Computed values

crystal, symmetry, case, theory, result
rhombohedral Hf₂NiPdSi₂, "R3m, no. 160", -, HISS, volume per atom 17.0 Å^3/atom
MgO₆Sn₄Zn, -, "neutral antisite zinc on the tin sublattice (Zn_Sn) (site 2 of 4) in a sheet, 36-atom simulation cell, with respect to the elemental phases", DFT-r2SCAN, E_f 0.27 eV
tetragonal Al₁₂Mo₂NbTi, "I4/mmm, no. 139", -, OFR2, density of states within about 0.4 eV of the Fermi energy 0.370 states/eV per atom
tetragonal Cr₂GdSi₂, "I4/mmm, no. 139", -, DFT-PBEsol, formation energy from the elements -0.44 eV per atom